* Hf4AuGeN2 [#187]: PBEsol volume per atom 15.2 Å3/atom
* LaBi3, (100) film, about 9 Å thick ({110} on the underlying tetragonal axes), with Pb for the outermost Bi: LDA (remark: doubtful) electronic density of states near the Fermi level (within about 0.2 eV) 0.639 states/eV per atom
* UAsS(100) surface [#129], 5.7 Å thick layer: r2SCAN electronic density of states near the Fermi level (within about 0.2 eV) 0.531 states/eV per atom, spin polarization near EF 99.16 %, maximum site-projected spin moment 2.419 μB
* Co5Pt2Pd [#139], Ni dopant on a Co site (next to 8 Co and 4 Pt), 1/20 substitution: r2SCAN length of lattice vector a 5.258 angstrom, unit-cell parameter c 7.354 angstrom, mean dopant-site bond length (CN = 12) 2.616 angstrom, atomic volume change ΔΩ/Ω0 -1.087 %
* Y2Pt [#62], Au dopant on a Pt site, 1/8 substitution: vdW-DF3-opt1 electronic density of states near the Fermi level (within about 0.4 eV) 0.934 states/eV per atom
* BaMgAl2Si [#44]: rev-vdW-DF2 electronic density of states near the Fermi level (within about 0.2 eV) 0.301 states/eV per atom
* Hf2TiS5Se [#8]: rVV10 lowest q = 0 optical phonon frequency ν_opt (minus sign if imaginary) -70.50 cm⁻¹
* MnFe2MgN [P4/mmm]: r2SCAN polycrystalline shear wave velocity 3.305 km s⁻¹, Debye temperature derived from elastic moduli 480.5 K
* TiCoAl [Cmcm], (110) surface, 10.9 Å film: optB86b-vdW work function 3.62 eV
* Na10SrSn12 [#217], neutral H at an interstitial site, supercell of 46 atoms: r2SCAN maximum host-atom displacement Δr_max 0.302 angstrom
* Fe2PdNi6, thin (001)-oriented layer, with a thickness of about 7 Å, orientation given in the ordered crystal's own axes: SOGGA net magnetic moment μ 1.13 Bohr magnetons per atom
* SnGe5Si8 [#160]: LDA electronic density of states near the Fermi level (within about 0.4 eV) 0.095 states/eV per atom
* VPd5(010) surface [#65], 5.7 Å thick layer: HISS electronic density of states near the Fermi level (within about 0.2 eV) 0.462 states/eV per atom, spin polarization near EF 18.44 %, maximum site-projected spin moment 1.969 μB
* Bi2O2S(100) surface [#58], 7.6 Å thick layer: r2SCAN valence band maximum below the vacuum level 5.09 eV
* TiMo5Al2 [#166], neutral missing Mo atom (next to 4 Al, 9 Mo and 1 Ti), supercell of 32 atoms: r2SCAN (remark: doubtful: a label or description may not fit the structure that was computed) avg. 1NN radial relaxation around the defect (+ outward, − inward) -0.107 angstrom
* Ti2WCo3Ge3 [#38]: PET-OMat-S (machine-learned potential) volume per atom 13.7 Å3/atom
* LaCoNi [#187], neutral Co-on-Ni antisite defect, supercell of 24 atoms: r2SCAN electronic density of states near the Fermi level (within about 0.4 eV) 0.960 states/eV per atom, spin polarization near EF -38.71 %, total magnetization of the cell 11.12 μB, maximum site-projected spin moment 1.454 μB
* YFeF6 [#225]: LDA net magnetic moment μ 0.62 Bohr magnetons per atom
* SrAu2In [#166], Sn dopant on an In site, 1/8 substitution: HISS electronic density of states near the Fermi level (within about 0.4 eV) 0.375 states/eV per atom
* Ag2Cu7 [R-3], (11-20) surface, 6.8 Å film: LDA (remark: doubtful: it includes the strain energy of another functional's geometry) specific surface energy 1.67 J/m2
* KTl2AgH4 [#44]: PBEsol volume per atom 18.0 Å3/atom
* rock-salt ScS [Fm-3m], Ge substituting for Sc, 1 in 16: r2SCAN substitution energy E_sub 4.54 eV
* Co6Cu [#12], Ga dopant on a Co site (next to 10 Co and 2 Cu), 1/30 substitution: r2SCAN electronic density of states near the Fermi level (within about 0.4 eV) 0.741 states/eV per atom, spin polarization near EF -63.68 %, total magnetization of the cell 52.9 μB, maximum site-projected spin moment 1.947 μB
* VTaO4 [#119], Cd dopant on a vanadium site, 1/5 substitution: PBEsol electronic density of states near the Fermi level (within about 0.4 eV) 0.365 states/eV per atom, spin polarization near EF 90.50 %, total magnetization of the cell 6.838 μB, maximum site-projected spin moment 1.356 μB